Calculated properties

## hydrogen at the coherent interface between Ir(111) and Ru(0001), one solute atom per 0.77 nm², matched at 1:1 surface cells, rotated by 0°, Ru strained by 0.5% and 0.5%
GGA-PBEsol results
remark: the same calculation in r2SCAN missed its lab check; an idealized interface, with no sites tried inside the Ru; the conductor would break within itself first
Δ(2γ_int) per solute atom in the Rice-Wang model, solute on the Ru fracture surface (negative = embrittling): -1.29 eV

## interstitial F at the coincidence interface of B20 CoSi(001) with O-terminated α-quartz SiO2(0001), one solute atom per 1.54 nm², matched at 8:7 surface cells, rotated by 0°, SiO2 strained by 2.9% and 1.8%
r²SCAN results
remark: this method missed its lab check; an idealized interface, with no sites tried inside the SiO2; the partner has distorted; may not be fully relaxed; the host has moments that may be an artifact; the interface was relaxed in a higher electronic state; the conductor would break within itself first; the fracture surfaces are metastable; the bare oxygen-rich face may have a lower form
Rice-Wang ΔW_sep per solute, solute retained on the cleaved CoSi surface (< 0 embrittling): -1.00 eV
segregation-induced change in W_sep per unit area (solute staying on the CoSi fracture surface): -0.10 J/m^2